Calculated properties

Q: What does r2SCAN+rVV10 give for the (0001) surface of K4HgCdTe2 (R-3m)?
A: The ionisation energy is 3.6 eV.

Task: estimate the r2SCAN+rVV10 result for the (001) surface plane of rubidium perrhenate (RbReO4) (No. 60).
Answer: surface formation energy 0.2 J m⁻²

Q: What does r2SCAN+rVV10 give for a (201)-oriented Ho3Er3Ta4B20 surface (No. 65)?
A: The surface formation energy is 2.8 J m⁻².

Task: estimate the r2SCAN+rVV10 result for Pt3Bi4Te2 (No. 157).
Answer: crystallographic density D_x 11.77 g cm⁻³, formation energy ΔE_cp relative to the most competing phases 27 meV per atom, cohesive energy of the solid 4.04 eV per atom and N(E_F) 0.38 per eV per atom

Q: What does r²SCAN give for HfGeO4 (P21/c)?
A: The crystallographic density D_x is 8.01 g cm⁻³, the formation energy ΔE_cp relative to the most competing phases is 193 meV per atom and the cohesive energy of the solid is 6.24 eV per atom.

Q: What does r²SCAN give for the (102) surface of CeZr2N4 (Pnma)?
A: The surface formation energy is 1.4 J m⁻².

Task: estimate the the study of adsorption in HSE06+D4 (starting from r2SCAN+rVV10's structures) result for a (100)-oriented Ba19Se21 surface (No. 12).
Answer: ΔE_ads of H (HSE06-D4) 0.49 eV

Task: estimate the HSE result for MgRu3Os3Al2Si7 (P-1).
Answer: calculated minimum vertical gap between the valence and conduction bands 0.88 eV and calculated energy gap including spin-orbit interaction 0.86 eV

Q: What does r²SCAN give for CaMg9Si10As20 (No. 4)?
A: The total magnetic moment per atom is 0.0 μB/atom.

Q: What does r²SCAN give for RhIrB2 (No. 51)?
A: The cell volume per atom is 10 Å³/atom.

Q: What does r²SCAN give for a (001)-oriented NbTcO4 surface (No. 60)?
A: The work function φ is 5.0 eV.

Q: What does the study of a defect (r2SCAN+rVV10, against HSE06's band edges) give for a hydrogen interstitial defect in HgBe7Te8 (No. 8)?
A: The energy of formation of the defect with the Fermi energy at the gap centre, in the growth limit that favours it is 1.40 eV.

Task: estimate the an estimate of Ce³⁺'s light (r2SCAN+U ΔSCF and a learned potential's force constants, scaled to measurement) result for Cs2BaSrBr6 (No. 14).
Answer: est. Ce(III) 5d-to-4f transition energy in emission 3.45 eV

Task: estimate the r²SCAN result for Ti6Pd16Si7 (No. 225).
Answer: shear modulus of elasticity 71 GPa and Young modulus 190 GPa

Task: estimate the HSE result for CsHfReN4 (No. 166).
Answer: calculated minimum vertical gap between the valence and conduction bands 3.22 eV

Task: estimate the r²SCAN result for LuNi3B2 (Cmmm).
Answer: ΔE_f -0.5 eV per atom